DFT results

[optB88-vdW] BaIrGe3 (I4mm), Ga substituting for Ge (4-fold site), 1 in 15: density of states within about 0.4 eV of the Fermi level = 0.432 states/eV per atom
[DFT (r2SCAN)] As5 Ga2 In4 P1 (C2), substitutional titanium on the indium site (next to 3 As and 1 P), 1 in 12: lattice constant a = 5.882 Å, lattice constant b = 17.92 Å, lattice constant c = 5.884 Å, mean distance from the doped site to its 4 nearest neighbours = 2.512 Å, change in volume per atom = -0.659 %
[DFT (r2SCAN)] beta-Ta₂N, substitutional germanium on the tantalum site, 16.7% Ge: density of states within about 0.4 eV of the Fermi level = 0.346 states/eV per atom
[DFT (r2SCAN)] Br6 Rb2 Te1 (I4/m), substitutional selenium on the bromine site (1-fold site), 1 in 24: substitution energy = 2.2 eV
[optB88-vdW] Zr3Au2In (P4/mmm), W substituting for Zr (next to 4 Au, 4 In and 4 Zr), 1 in 12 (remark: doubtful: it includes the strain energy of another functional's geometry): substitution energy = 2.3 eV
[SCAN+rVV10] Ga1 Sn2 Ti6 (P31m), neutral tin vacancy, 27-atom cell: density of states within about 0.4 eV of the Fermi level = 1.062 states/eV per atom
[BEEF-vdW] Co1 Ga1 Pt1 Ti1, (100) slab, about 10 Å thick, with Pb for the outermost Ga: density of states within about 0.2 eV of the Fermi level = 0.843 states/eV per atom
[DFT (PBEsol)] As2 Cu1 Hf6 (P31m), neutral hafnium vacancy (11-fold site), 27-atom cell: density of states within about 0.4 eV of the Fermi level = 0.785 states/eV per atom